Sr2PtCu3 [R-3m] by r2SCAN => density 8.132 g/cm³, mean distance to the nearest neighbour 2.865 Å, lattice constant a 5.468 Å, lattice constant c 13.27 Å, mean distance from the Cu site to its 6 nearest neighbours 2.728 Å
CuAgAl2C2O2Cl8 [P1] by r2SCAN+D3(BJ) => density 2.479 g/cm³, mean distance to the nearest neighbour 1.863 Å, lattice constant a 6.880 Å, lattice constant b 6.977 Å, lattice constant c 8.520 Å, mean distance from Cu to its nearest neighbour 1.808 Å
SrIr2Zn [#166] by r2SCAN => density 9.795 g/cm³, mean distance to the nearest neighbour 2.636 Å, lattice constant a 4.414 Å, lattice constant c 16.20 Å, mean distance from the Ir site to its 7 nearest neighbours 2.610 Å
SnAgSb [P4/nmm] by r2SCAN => density 7.610 g/cm³, mean distance to the nearest neighbour 3.041 Å, lattice constant a 4.351 Å, lattice constant c 8.030 Å, mean distance from the Sn site to its 9 nearest neighbours 3.277 Å
Ca4Cd4Si3Ge [#107] by r2SCAN => density 4.549 g/cm³, mean distance to the nearest neighbour 2.897 Å, lattice constant a 6.194 Å, lattice constant c 14.59 Å, mean distance from Ge to its 9 nearest neighbours 3.011 Å, mean distance from Si to its 9 nearest neighbours 2.999 Å
BeCd4Se5 [I-4] by r2SCAN => density 5.456 g/cm³, mean distance to the nearest neighbour 2.451 Å, lattice constant a 9.342 Å, lattice constant c 5.953 Å, mean distance from the Cd site to its 4 nearest neighbours 2.653 Å
ScCuSnS3 [#11] by PBEsol => density 4.752 g/cm³, mean distance to the nearest neighbour 2.408 Å, lattice constant a 3.748 Å, lattice constant b 9.558 Å, lattice constant c 6.570 Å, β of the conventional cell 106.2 °
Ta3Tl [#123] by r2SCAN => density 16.38 g/cm³, mean distance to the nearest neighbour 2.878 Å, lattice constant a 3.450 Å, lattice constant c 6.367 Å, mean distance from the Tl site to its 14 nearest neighbours 3.149 Å
Pd3PtGe4 [#6] by r2SCAN => density 10.30 g/cm³, mean distance to the nearest neighbour 2.490 Å, lattice constant a 5.756 Å, lattice constant b 3.617 Å, lattice constant c 6.231 Å, β of the conventional cell 90.06 °
SrOF [#12] by r2SCAN => density 4.324 g/cm³, mean distance to the nearest neighbour 2.158 Å, lattice constant a 6.798 Å, lattice constant b 4.183 Å, lattice constant c 6.678 Å, β of the conventional cell 97.29 °
CoAg3C6N6 [#162] by r2SCAN => density 3.144 g/cm³, mean distance to the nearest neighbour 1.366 Å
Hf2GeC [P4/mmm] by r2SCAN => density 11.35 g/cm³, mean distance to the nearest neighbour 2.523 Å, mean distance from C to its 6 nearest neighbours 2.528 Å, mean distance from Ge to its 6 nearest neighbours 2.528 Å
ordered Hg0.5Zn0.5S [#160] by r2SCAN => density 6.057 g/cm³, mean distance to the nearest neighbour 2.402 Å, lattice constant a 3.972 Å, lattice constant c 39.74 Å, mean distance from the S site to its 4 nearest neighbours 2.455 Å
PbMgSnS3 [#156] by PBEsol => density 5.517 g/cm³, mean distance to the nearest neighbour 2.770 Å, lattice constant a 3.965 Å, lattice constant c 9.868 Å, mean distance from the Mg site to its 6 nearest neighbours 2.671 Å
MoO2I2 [#15] by r2SCAN+rVV10 => density 5.136 g/cm³, mean distance to the nearest neighbour 2.147 Å, lattice constant a 17.23 Å, lattice constant b 3.955 Å, lattice constant c 7.417 Å, β of the conventional cell 102.4 °
ordered Sr0.25Ca0.75Se [#221] by PBEsol => density 4.106 g/cm³, mean distance to the nearest neighbour 2.980 Å, lattice constant a 5.961 Å, mean distance from Sr to its 6 nearest neighbours 2.980 Å, mean distance from Ca to its 6 nearest neighbours 2.980 Å